Computed values

[r²SCAN ΔSCF on r²SCAN+rVV10 geometries] α-cristobalite SiO2(101) slab with single (Q3) silanols at a coverage of 4.9 nm⁻², O atom (in C9H17HfN2O3; bonded to 2 O) of the adsorbed product of the step O-Hf(C5H5)(NMe2)2* + O3 → O-Hf(NMe2)2(C5H5O3)* (earlier: HfCp(NMe2)3 binds at O-H and loses NMe2 as HNMe2), adsorbate coverage of 0.61 per nm² (remark: its lab check passed, but had no case like this; the product may have lower forms; less sure, as electrons probably drifted into a level that the hole pulls down): O 1s BE (vs. E_vac of the adsorbate-free surface, one-point calibration to experiment) = 539.95 eV, ΔBE(O 1s) vs. the substrate peak = 1.98 eV, final-state contribution to the O 1s core-level shift relative to the substrate peak = -0.74 eV